HSE06 ΔSCF on r2SCAN+rVV10 geometries predicts that a C atom (bonded to 2 H and 2 C; one of 2 alike) of intact adsorbed BuNH2 on amorphous SiO2 with 4.1 F per nm² (coverage 0.69 per nm²) (remark: its lab check passed, but had no case like this; one small patch, and a learned potential made the glass; the surface is metastable, as it has a lower form) has a core-level C 1s binding energy (from the vacuum level of the adsorbate-free surface, calibrated to one measured line) of 291.13 eV.
r2SCAN+rVV10 predicts that the reaction MoCl4* → MoCl3* + Cl* (further dissociation; following MoCl5 → MoCl4* + Cl*; the grafted Mo is bonded to four Ta of the surface) on adsorbate-free Ta(110) (slab model with a 1.23 nm² lateral cell) (remark: not checked against measurements; a lower path may exist; other bonds change too; the starting surface has a lower form) has a reverse barrier of 0.43 eV.